Simulation summary

At the r²SCAN+SOC level, Cs₂GaSb₂ (space group Pnma) shows a SOC-induced valence-band spin splitting of 0.00 meV, a linear-in-k valence-band spin-splitting parameter of 0.00 eV Å, a spin-splitting energy ΔE (CB) of 0.00 meV and a CB spin-splitting coefficient α of 0.00 eV Å.

At the r²SCAN+SOC level, Ta4Ni5Sn5 (space group I-4) shows a SOC-induced valence-band spin splitting of 12 meV, a linear-in-k valence-band spin-splitting parameter of 0.17 eV Å, a spin-splitting energy ΔE (CB) of 0.00 meV and a CB spin-splitting coefficient α of 0.07 eV Å.

At the r²SCAN+SOC level, Ra3CaPb2O6 (space group P-3m1) shows a SOC-induced valence-band spin splitting of 0.00 meV, a linear-in-k valence-band spin-splitting parameter of 0.00 eV Å, a spin-splitting energy ΔE (CB) of 0.00 meV and a CB spin-splitting coefficient α of 0.00 eV Å.

At the r²SCAN+SOC level, BaSO₃ (space group P2₁/m) shows a SOC-induced valence-band spin splitting of 0.00 meV, a linear-in-k valence-band spin-splitting parameter of 0.00 eV Å, a spin-splitting energy ΔE (CB) of 0.00 meV and a CB spin-splitting coefficient α of 0.00 eV Å.

At the r²SCAN+SOC level, Ba₂Sc₂O₅ (space group Ima2) shows a SOC-induced valence-band spin splitting of 0.00 meV and a spin-splitting energy ΔE (CB) of 0.00 meV.

At the r²SCAN+SOC level, C₁₄H₁₄N₄O₇ (space group P2₁) shows a SOC-induced valence-band spin splitting of 0.00 meV and a spin-splitting energy ΔE (CB) of 0.00 meV.

At the r²SCAN+SOC level, KNa5Br6 (space group C2/m) shows a SOC-induced valence-band spin splitting of 0.00 meV, a linear-in-k valence-band spin-splitting parameter of 0.00 eV Å, a spin-splitting energy ΔE (CB) of 0.00 meV and a CB spin-splitting coefficient α of 0.00 eV Å.

According to r²SCAN+SOC, Fr₂TlAsCl₆ (space group Fm3̄m) has a SOC-induced valence-band spin splitting of 0.00 meV, a linear-in-k valence-band spin-splitting parameter of 0.00 eV Å, a conduction-band spin-orbit splitting ΔSO of 0.65 eV, a spin-splitting energy ΔE (CB) of 0.00 meV and a CB spin-splitting coefficient α of 0.00 eV Å.

At the r²SCAN+SOC level, C10H8O5 (space group P-1) shows a SOC-induced valence-band spin splitting of 0.00 meV, a linear-in-k valence-band spin-splitting parameter of 0.00 eV Å, a spin-splitting energy ΔE (CB) of 0.00 meV and a CB spin-splitting coefficient α of 0.00 eV Å.

According to r²SCAN+SOC, C₁₀H₁₄N₂O₄S (space group P1̄) has a SOC-induced valence-band spin splitting of 0.00 meV, a linear-in-k valence-band spin-splitting parameter of 0.00 eV Å, a spin-splitting energy ΔE (CB) of 0.00 meV and a CB spin-splitting coefficient α of 0.00 eV Å.

At the r²SCAN+SOC level, K₃Ta(O₂)₄ (space group I4̄2m) shows a SOC-induced valence-band spin splitting of 0.00 meV and a spin-splitting energy ΔE (CB) of 0.00 meV.

According to r²SCAN+SOC, K₃Ta₂AsSe₁₁ (space group Cc) has a SOC-induced valence-band spin splitting of 31 meV and a spin-splitting energy ΔE (CB) of 4 meV.